Calculated properties

monoclinic ZrO2 in P21/c, Ge on Zr's site next to Nb on Zr's site, charge 0, spin 1/2, about C1 symmetry, nucleus: Nb with 7 O at 1.94 to 2.30 Å, part of the defect, 3.88 Å from the atom with the most spin by r²SCAN on HSE06 geometries (remark: not checked against measurements; this charge is never the stable one) → ⁹³Nb NQCC -73.1 MHz
wurtzite GaN in P63mc, B on Ga's site next to interstitial Be, charge 0, C1 but nearly Cs symmetry, local vibrational mode: the 2nd highest of 13 by PBEsol at r²SCAN's lattice → harmonic wavenumber ν̃ 984 cm⁻¹
the intermediate in the aqueous cleavage of the Si-C bond of Si(OH)3-C6H5 (a cluster model of a low-k film, as made or after a plasma) by F⁻, 3 further explicit waters, etchant at 1 mol/L, associative path; at this point: adduct by ωB97M-V/SMD//B3LYP-D4 → WBI(Si–C_leaving) 0.69, partial charge on the central Si from IAO population analysis 1.81 e, IAO partial charge of the leaving carbon atom -0.42 e, Wiberg bond order (WBO) of the new silicon–fluorine bond 0.44
(0001) face of hexagonal-phase La2O3 after hydroxylation, with OH at an areal density of 10.0 nm⁻², surface O atom (bonded to 2 H and La; donating 2 H bonds to O; 0.5 Å above the adsorbate-free surface's top heavy atom) beside reacted acetylacetone (enol) (split into C5H7O2 (on La) and H (on O)), coverage 0.83 × 10¹⁴ cm⁻² by HSE06 ΔSCF on r²SCAN+rVV10 geometries (remark: its lab check passed, but had no case like this; one of several forms of this termination; the surface is metastable, as it has a lower form; the substrate's O line converged slowly; other products may be lower; a little less sure, as it converged slowly) → O 1s binding energy shift relative to the substrate peak 4.42 eV